Task: estimate the rVV10 result for Sn$_{4}$S$_{2}$Se$_{5}$Te (P3m1).
Answer: K$_{0}$ 33 GPa

Task: estimate the GGA-PBEsol result for Au$_{2}$CdSiSe$_{3}$Te (Cm).
Answer: K$_{0}$ 38 GPa

Task: estimate the PET-OMat-S+D3(BJ) (machine-learned potential) result for Ca$_{5}$MgSSe$_{5}$ (Cm).
Answer: K$_{0}$ 55 GPa

Q: What does GGA-PBEsol give for K$_{2}$ZnSiS$_{4}$ (I$\bar{4}$)?
A: The K$_{0}$ is 34 GPa.

Task: estimate the HSEsol result for Cd3PbSe4 (Pm-3m).
Answer: K$_{0}$ 68 GPa

Q: What does PET-OMat-S (machine-learned potential) give for TaNbWMo (P4mm)?
A: The K$_{0}$ is 225 GPa.

Task: estimate the GGA-PBEsol result for Hf$_{3}$Pt$_{3}$Ge$_{2}$C (I$\bar{4}$m2).
Answer: K$_{0}$ 166 GPa

Task: estimate the GGA-PBEsol result for LaYRhPd (Amm2).
Answer: K$_{0}$ 89 GPa

Task: estimate the r²SCAN result for Mg2CdO3 (P-3m1).
Answer: K$_{0}$ 160 GPa

Q: What does MACE-MPA-0 (machine-learned potential) give for RbZnSbI6 (P312)?
A: The K$_{0}$ is 9 GPa.

Q: What does PET-MAD-S 1.6 (machine-learned potential) give for HfMoGe$_{2}$ (R$\bar{3}$m)?
A: The K$_{0}$ is 141 GPa.

Q: What does GGA-PBEsol give for Al$_{5}$P$_{3}$AsSb (R3m)?
A: The K$_{0}$ is 75 GPa.

Q: What does GGA-PBEsol give for Ba$_{2}$FeSbO$_{6}$ (Fm$\bar{3}$m) (remark: not the ground state)?
A: The K$_{0}$ is 151 GPa.

Q: What does vdW-DF3-opt1 give for Ti$_{2}$N$_{2}$O (I4/mmm)?
A: The K$_{0}$ is 179 GPa.

Q: What does GGA-PBEsol give for Ta6CN5 (R32)?
A: The K$_{0}$ is 351 GPa.

Q: What does GGA-PBEsol give for ZrPd8 (I4/mmm)?
A: The K$_{0}$ is 198 GPa.

Task: estimate the MACE-MPA-0 (machine-learned potential) result for Rh6GaSn (Cmmm).
Answer: K$_{0}$ 231 GPa

Q: What does GGA-PBEsol give for CoPdSn4 (P4/mmm)?
A: The K$_{0}$ is 99 GPa.

Task: estimate the GGA-PBEsol result for Cs$_{2}$RbKS$_{2}$ (P$\bar{4}$m2).
Answer: K$_{0}$ 17 GPa

Q: What does GGA-PBEsol give for Zr2Ti3MoC6 (P4/mmm)?
A: The K$_{0}$ is 263 GPa.

Q: What does rVV10 give for VCdI$_{4}$ (C2/m)?
A: The K$_{0}$ is 22 GPa.

Task: estimate the GGA-PBEsol result for LaSi2Ge3 (Imm2).
Answer: K$_{0}$ 82 GPa

Task: estimate the GGA-PBEsol result for PdNi$_{2}$InSb (P3m1).
Answer: K$_{0}$ 141 GPa

Task: estimate the PET-OMAD-S (machine-learned potential) result for AgAlSiTe$_{4}$ (I$\bar{4}$).
Answer: K$_{0}$ 33 GPa